Simulation summary

Within DFT-PBE, URu2Si2 (No. 139) (remark: the same as without the splitting, since it is a metal in PBE) is found to have a maximum Gamma-point phonon wavenumber with the LO-TO correction of 438 1/cm.
Within PBEsol, harmonic, on the crystal relaxed again in that, monoclinic LaVO4 is found to have a maximum Gamma-point phonon wavenumber with the LO-TO correction of 928 1/cm.